Simulation summary

Within r2SCAN on HSE06 geometries, interstitial Li in monoclinic HfO2 in P21/c (charge 0, spin 1/2, about C1 symmetry, nucleus: Hf with 7 O at 2.05 to 2.26 Å and 1 Li at 2.43 Å, with the most spin) (remark: this charge is never the stable one) is found to have a net spin on the atom (in its Voronoi cell) of 0.274 electrons.
Within LAK + Boltzmann transport with a constant mean free path, YCuSb2 in P4/nmm (r2SCAN structure) (remark: not checked against measurements) is found to have a transverse orbital magnetoresistance Δρ/ρ (averaged over three axes, with field times mean free path at 100 T nm) of 2.3 %, a transverse orbital magnetoresistance Δρ/ρ (averaged over three axes, with field times mean free path at 1000 T nm) of 62 %, a longitudinal orbital magnetoresistance Δρ/ρ (averaged over three axes, with field times mean free path at 100 T nm) of 1.6 % and a longitudinal orbital magnetoresistance Δρ/ρ (averaged over three axes, with field times mean free path at 1000 T nm) of 28 %.
anti-aligned bilayer PtS2 under interlayer sliding (initial stacking AbC AcB, final stacking AbC BaC) (at +4% biaxial strain, sites lettered from the bottom, anions in capitals) was studied in LDA (remark: not checked against measurements), where its energy of a shear domain wall (Frenkel-Kontorova model) equals 1.071 eV/nm, its energy of a tensile domain wall (Frenkel-Kontorova model) equals 1.651 eV/nm and its width of a tensile domain wall (Frenkel-Kontorova model) equals 4.52 nm.
Within r²SCAN, the Hf_Si defect in beta-silicon nitride (net spin 0 μB at charge 0 and 1 μB at charge -1) (remark: such barriers missed their lab check, and real ones can be far lower) is found to have a classical capture barrier from the configuration-coordinate curves (electron capture at charge 0) of 0.00 eV, a Marcus capture barrier (electron capture at charge 0) of 0.00 eV, a classical capture barrier from the configuration-coordinate curves (hole capture at charge -1) of 1.95 eV and a Marcus capture barrier (hole capture at charge -1) of 2.40 eV.
monoclinic Hf0.5Zr0.5O2, space group P21/c, with Gd on 6.25% and Ta on 6.25% of cation sites (stress-free, one quasi-random Hf14Zr14Gd2Ta2O64 cell) was studied in GGA-PBEsol (remark: not checked against measurements), where its mean optical permittivity equals 5.16.
Within r2SCAN+rVV10, tetragonal (P42/nmc) ZrO2 with Sr on 6.25% of the cation sites and compensating vacancies on 3.12% of the O sites (clamped to the polar phase's (001) plane at -2% biaxial strain, in its own lowest orientation, one quasi-random Zr30Sr2O62 cell) is found to have an effective coordination number of Sr of 7.8, a mean bond length of Sr of 2.444 Å, an effective coordination number of Zr of 6.8, a mean bond length of Zr of 2.146 Å, an effective coordination number of O of 3.4 and a mean bond length of O of 2.155 Å.
The removal of one surface atom as Cu(g) on clean Cu(100) surface after uptake of 11.8 H atoms/nm² (1.01 nm² cell) was studied in RPBE//r2SCAN+rVV10 (remark: not checked against measurements; an upper bound), where its removal energy (at the easiest site found, with any ligands taken from the surface) equals 3.27 eV.
Within r²SCAN, an H atom (neighbours Ga at 1.64 Å (which has 3 O), Zn at 1.71 Å (3 O); nearest O at 2.75 and 2.76 Å) at an O vacancy holding two H (charge 0; as two H on metals; the missing O was bonded to 1 In, 1 Ga and 2 Zn; nearest metals Ga at 1.9 Å, Zn at 2.2 Å, In at 2.4 Å, Zn at 2.5 Å and Ga at 3.5 Å) in a-InGaZnO4 cooled at a rate of 3 × 10¹² K/s (remark: such values missed their lab check, which had only other elements; a learned potential made the glass) is found to have a quadrupole coupling C_Q of ²H of 0.078 MHz and a field-gradient asymmetry η of 0.27.
the gas-phase dissociation WHF2⁻ → WF2 + H⁻ was studied in ωB97M-V//ωB97X-D3(BJ) (remark: not checked against measurements; a ground state's spin is unsure), where its dissociation energy at 0 K equals 2.84 eV.
a Si vacancy with added H near the interface of SiO2 on Si(001) (model 3) (3.4 Å into the Si from interface 1) was studied in r²SCAN (remark: one site in one model; a nearby site is lower; a lower state of another sort isn't counted; includes a wider rearrangement of the stack; not checked against measurements), where its binding energy (positive if bound) relative to interstitial H 8.3 Å into the Si (Fermi level at the VBM of Si) equals 1.56 eV and its binding energy (positive if bound) relative to interstitial H 8.3 Å into the Si (Fermi level at mid-gap of Si) equals 2.03 eV.
Within r2SCAN+rVV10, the etch step HBr(g) → Br (on 1 Ti) + H (on 1 O) (HBr splitting its H-Br bond, starting over Ti and O) on TiO2 (rutile, P4₂/mnm, clean (110) surface) (1.15 nm² cell) (remark: sensitive to the slab's thickness) is found to have a zero-point correction to the reaction energy (from the separated reactants to the product) of 0.14 eV.
CH4/Ru(0001), clean surface (coverage 0.99 per nm², intact) was studied in r2SCAN+rVV10, where its deformation energy of the surface equals 0.01 eV, its deformation energy of the adsorbate equals 0.01 eV, its interaction energy of the deformed adsorbate and surface equals -0.21 eV, its nonlocal dispersion term of the adsorption energy equals -0.15 eV, its zero-point energy change on adsorption equals 0.00 eV and its highest harmonic wavenumber of the adsorbate equals 3148 cm-1.